Computed values

Q: What does hybrid DFT (HSE06) give for BaNiSn3 [I4mm, No. 107] (+2% biaxial strain in the (001) plane)?
A: The calculated bandgap energy is 0.0 eV.